| crystal | space group | system | functional | remark | ΔHf [eV per atom] |
|---|---|---|---|---|---|
| PdAgCuSb | P3m1 | - | GGA-PBE | doubtful: it includes the strain energy of another functional's geometry | 0.11 |
| Ta5Cr5N12 | P321 | - | GGA-PBEsol | - | -0.87 |
| Ta3Fe2Rh | Cmmm | - | GGA-PBE | - | -0.20 |
| MnRu2CoGe2 | P3m1 | - | GGA-PBEsol | - | -0.23 |
| W2SSe3 | Pmm2 | - | r2SCAN+rVV10 | - | -0.69 |
| MgCd2ZnS4 | P3m1 | P3m1 order with 10% unlike pairs | GGA-PBEsol | - | -0.86 |
| Ga5AsSb4 | P4/mmm | - | LDA | - | 0.14 |
| TiSiC2 | P3m1 | - | rev-vdW-DF2 | doubtful: it includes the strain energy of another functional's geometry | -0.19 |
| Pb2FeCoO6 | Fm-3m | - | LDA | - | -1.29 |
| HfNiSi2 | P4/mmm | - | GGA-PBE | doubtful: it includes the strain energy of another functional's geometry | -0.44 |
| PZT 50/50 | Fm-3m | - | SevenNet-l3i5 (machine-learned potential) | - | -2.34 |
| AgInSn2 | P-6m2 | - | LDA | doubtful: it includes the strain energy of another functional's geometry | 0.06 |